Computed values

orthorhombic ZrTa4 (space group Fmmm, orthorhombic) was studied in SevenNet-0 (machine-learned potential) (remark: doubtful: it relaxed to a cell whose proportions differ from the given one's by over 8%), where its frequency of the lowest Γ-point optical mode (negative values denote imaginary frequencies) equals 26.83 cm⁻¹. Within optB88-vdW, tetragonal La2CoPtC (space group P4/mmm, tetragonal) is found to have a volume per atom of 20 Å^3/atom. Within r2SCAN+rVV10, NTe (space group Cmcm) (remark: doubtful: two programs disagree under rev-vdW-DF2) is found to have an enthalpy of formation of 0.8 eV per atom. Within DFT-PBEsol, trigonal Hf2NiCu3AlGa (space group P3m1, trigonal) ((0001)-plane biaxial strain: +1.5%) is found to have a density of states within about 0.4 eV of the Fermi energy of 0.427 states/eV per atom, an energy relative to the unstrained structure of 6.088 meV/atom and a ⟨σ∥⟩ (tension positive) of 4.477 GPa. tetragonal Ta5CoSi2 (space group P-4m2, tetragonal) (in the unit cell of V5CoSi2) was studied in DFT-r2SCAN, where its incompressibility equals 513 GPa. Within DFT-r2SCAN, orthorhombic Mg2Zn3O5 (space group Imm2, orthorhombic) ((001)-plane biaxial strain: -3%) is found to have a maximum first-shell Mg–neighbour separation r_max of 1.955 Å and a strain perpendicular to the (001) plane of 4.311 %. CTe2 (space group P42/mnm) was studied in r2SCAN+D3(BJ), where its enthalpy of formation equals 1.1 eV per atom. orthorhombic Hf4ZrSnN8 (space group Amm2, orthorhombic) (uniaxially strained by +1.2% along [010]) was studied in DFT-HSE06, where its computed smallest direct gap equals 1.434 eV. Ag3In2 (space group P-3m1) was studied in DFT-r2SCAN, where its crystal density equals 8.700 g cm⁻³, its ⟨dNN⟩ equals 2.820 Å, its length of lattice vector a equals 4.629 Å, its lattice parameter c equals 5.691 Å and its shortest Ag nearest-neighbor distance equals 2.808 Å. Within MACE-MPA-0 (machine-learned potential), monoclinic CsK2Ag3C6 (space group C2/m, monoclinic) is found to have a volume per atom of 27 Å^3/atom. monoclinic Sn2Pb7Si (space group Cm, monoclinic) was studied in N12, where its density of states within about 0.2 eV of the Fermi energy equals 0.241 states/eV per atom. Within OFR2, hexagonal Sb2Te (ε = +3% along [11-20], all other strain components zero) is found to have a density of states within about 0.2 eV of the Fermi energy of 0.068 states/eV per atom.